First-principles data

amorphous SiO$_2$ surface bearing 4.1 OH groups per nm², reaction [C4H7O2]* + HfCp(NMe2)3 → NMe2* + [C4H7O2]Hf(C5H5)(NMe2)2 (HfCp(NMe2)3 = (cyclopentadienyl)tris(dimethylamido)hafnium) at a full inhibitor layer of butanoic acid (bound by nPrCOOH + OH* → C4H7O2* + H2O; 3.4 per nm²), less one molecule per cell,, supercell area 1.45 nm², p$_{gas}$ = 10 Pa by transition-state theory on rev-vdW-DF2//r2SCAN+rVV10 (remark: not checked against measurements; a higher saddle may lie on the way; an unconfirmed saddle; one patch of a glass that a learned potential made; the by-product is still bonded; the separated products may be too high; the slab has a lower form; with estimated vibrations) => log10 of the net turnover frequency in s⁻¹ at 150 °C, neglecting competing reactions -15.8, log10 of the net turnover frequency in s⁻¹ at 250 °C, neglecting competing reactions -13.8, log10 of the net turnover frequency in s⁻¹ at 350 °C, neglecting competing reactions -12.3